Simulation summary

Q: What does r2SCAN give for an O atom (bonded to 2 Ga and 2 Zn; 2.80 Å from the defect) at an O vacancy holding one H (charge +1; as H on metal; the missing O was bonded to 1 In, 1 Ga and 2 Zn; nearest metals Zn at 2.1 Å, Ga at 2.1 Å, In at 2.1 Å, Zn at 2.3 Å and Zn at 3.3 Å) in InGaZnO4 in the amorphous state (remark: such values missed their lab check; a learned potential made the glass)?
A: The NQCC C_Q for ¹⁷O is -2.93 MHz and the quadrupole asymmetry parameter η is 0.25.